First-principles data

bare AlN(10-10), surface Al atom (bonded to 3 N, and to N of the adsorbate; 0.1 Å above the adsorbate-free surface's top heavy atom) beside intact adsorbed SiMe3(NMe2), coverage 1.08 per nm²
functional: HSE06 ΔSCF on r2SCAN+rVV10 geometries
remark: its lab check passed, but had no case like this; at best metastable, as a reacted form is lower
core-level Al 2p3/2 binding-energy shift (relative to the substrate's own line): 0.45 eV

bare NiAl(110), surface Al atom (bonded to 6 Ni and 4 Al, and to Mo of the adsorbate; 0.1 Å above the adsorbate-free surface's top heavy atom; one of 2 alike) beside reacted Mo(CO)6 (split into C5MoO5 (on Al and Ni) and CO (on Ni)), coverage 1.08 per nm²
functional: r2SCAN ΔSCF on r2SCAN+rVV10 geometries
remark: its lab check passed, but had no case like this; other products may be lower
core-level Al 2p3/2 binding-energy shift (relative to the substrate's own line): 0.05 eV
initial-state part of the Al 2p3/2 shift (relative to the substrate's own line): 0.24 eV
final-state (screening) part of the Al 2p3/2 shift (relative to the substrate's own line): -0.19 eV

a-Al₂O₃ with F coverage of 7.2 nm⁻², Al atom (bonded to 3 Cl, and to F of the surface) of intact adsorbed AlCl3, adsorption density 0.90 nm⁻²
functional: PBEsol ΔSCF on r2SCAN+rVV10 geometries
remark: its lab check passed, but had no case like this; one small patch, and a learned potential made the glass; the surface is metastable, as it has a lower form; a bond of the surface opens
core-level Al 2p3/2 binding-energy shift (relative to the substrate's own line): 0.51 eV

clean RuAl(110) slab, surface Al atom (bonded to 6 Ru and 3 Al, and to 2 C and Co of the adsorbate; 0.2 Å below the adsorbate-free surface's top heavy atom) beside intact adsorbed dicobalt hexacarbonyl tert-butylacetylene, adsorption density 1.00 nm⁻²
functional: RPBE ΔSCF on r2SCAN+rVV10 geometries
remark: its lab check passed, but had no case like this; at best metastable, as a reacted form is lower
core-level Al 2p3/2 binding-energy shift (relative to the substrate's own line): 0.67 eV